DFT results

Ho3PbN (Pm-3m)
functional: r2SCAN meta-GGA
formation energy: -1.13 eV per atom